Within HSE06-D3(BJ)//r2SCAN+rVV10, the reaction Hf(CH3CN)* + CH3CN(g) → Hf(CH3CN)2* at a top Hf atom (originally bonded to 6 F; already out on the surface, 6.3 Å from its lattice site) on fluorinated monoclinic HfO2(-111) surface at a F coverage of 18.3 nm⁻² (on a reconstructed surface, cell area 1.31 nm²) (remark: not checked against measurements; the surface has many rebuilt forms, and lower ones may exist; the surface is metastable, as it has a lower form) is found to have a reaction energy of the ligand's uptake of -1.65 eV.

The reaction HfI* + F* + SiI4(g) → HfI2* + SiFI3(g) at the added Hf atom (originally bonded to 6 F) on HfF4(100) with one added HfF4 unit (1.52 nm² cell) was studied in HSE06-D3(BJ)//r2SCAN+rVV10 (remark: not checked against measurements), where its reaction energy of the ligand's uptake equals -0.15 eV.

Within RPBE//r2SCAN+rVV10, the reaction Al* + F* + Ga(NMe2)3(g) → Al(NMe2)* + GaF(NMe2)2(g) at a top Al atom (originally bonded to 6 F) on α-AlF3(01-12), six-coordinated site (1.92 nm² supercell) (remark: not checked against measurements) is found to have a reaction energy of the ligand's uptake of 0.81 eV.